DFT (r2SCAN) gives the CsCl-type NiAl Σ3 (111)[1-10] symmetric tilt boundary with Ni replacing Al (3.52 solute atoms per nm²) a shortest Ni-Ni distance of 2.34 Å, a shortest Ni-Al distance of 2.75 Å, a Bader charge of the Ni solute of -0.23 e and an expansion normal to the boundary, relative to the clean one of -0.03 Å.